Calculated properties

CHCHNH2 adsorbed on Al-terminated NiAl(100) was studied in optB88-vdW//rev-vdW-DF2 (remark: the same calculation in rev-vdW-DF2 missed its lab check), where its ΔE<sub>f</sub> (vs. CH<sub>4</sub>(g), NH<sub>3</sub>(g), H<sub>2</sub>(g)) equals 0.41 eV.
Ga on Si's site near the interface of amorphous SiO2 on amorphous InGaZnO4 (model 2) (0.6 Å into the amorphous SiO2 from interface 1, at a site bonded to 4 O, Fermi level at the VBM of amorphous InGaZnO4, against α-Ga and Si) was studied in DFT-HSE06 (remark: one site in one model; a hybrid's energy for a metal is a doubtful reference; not checked against measurements), where its defect formation energy E<sub>f</sub> for q = 0 equals 5.06 eV and its defect formation energy E<sub>f</sub> for q = -1 equals 5.97 eV.
Within DFT-r2SCAN, O interstitial near the amorphous HfO<sub>2</sub>/amorphous SiO<sub>2</sub> interface (3.4 Å from interface 2 in a-HfO<sub>2</sub>, bonded to 2 O for q = +2 and to 4 Hf for q = -2, E<sub>F</sub> at the VBM of a-HfO<sub>2</sub>, relative to O<sub>2</sub> molecules) (remark: one site in one model; not checked against measurements) is found to have a defect formation energy E<sub>f</sub> for q = 0 of 0.72 eV and a defect formation energy E<sub>f</sub> for q = -1 of 2.42 eV.
Within optB88-vdW//rev-vdW-DF2, SiI<sub>2</sub>CH<sub>3</sub>* on tetragonal MoSi<sub>2</sub>(110) (Mo/Si termination) (remark: the same calculation in rev-vdW-DF2 missed its lab check) is found to have a formation energy ΔE<sub>f</sub> with respect to gaseous CH<sub>4</sub>, SiH<sub>4</sub>, HI and H<sub>2</sub> of -3.78 eV.
an O vacancy near the amorphous-Al<sub>2</sub>O<sub>3</sub>/bixbyite-In<sub>2</sub>O<sub>3</sub>(001) interface (4.1 Å into the amorphous Al2O3 from interface 2, at a site bonded to 3 Al, Fermi level at the VBM of bixbyite In2O3, against O2 molecules) was studied in HISS (remark: one site in one model; not checked against measurements), where its defect formation energy E<sub>f</sub> for q = +1 equals 2.40 eV and its defect formation energy E<sub>f</sub> for q = 0 equals 6.96 eV.
N_O defect near the interface between amorphous HfO<sub>2</sub> and the amorphous InGaZn<sub>4</sub>O<sub>7</sub> beneath it (1.7 Å into the amorphous HfO2 from interface 2, at a site bonded to 3 Hf, Fermi level at the VBM of amorphous InGaZn4O7, against N2 molecules and O2 molecules) was studied in HISS (remark: one site in one model; includes a wider rearrangement of the stack; not converged with the cell's size; its depth differs with its charge; not checked against measurements), where its defect formation energy E<sub>f</sub> for q = +2 equals 0.36 eV.
HfHCpCl2 adsorbed on Hf/N-terminated HfN(100) was studied in RPBE//rev-vdW-DF2 (remark: the same calculation in rev-vdW-DF2 missed its lab check), where its formation energy (reference phases: Hf(s), CH<sub>4</sub>(g), HCl(g), H<sub>2</sub>(g)) equals 0.77 eV.
Within RPBE//rev-vdW-DF2, CH3CH2CH2 adsorbed on Al/Cu-terminated θ-CuAl2(101) (remark: the same calculation in rev-vdW-DF2 missed its lab check) is found to have a reaction energy of formation from gaseous CH<sub>4</sub> and gaseous H<sub>2</sub> of 2.32 eV.